First-principles data

With r2SCAN+rVV10, we obtain for SiH4 adsorbed on Si(100)-(2×1) with H-Si-Si-H surface dimers (one H per dimer atom) (lateral cell area: 1.18 nm²) a shortest silicon–hydrogen distance, from the molecule to the surface of 2.96 Å.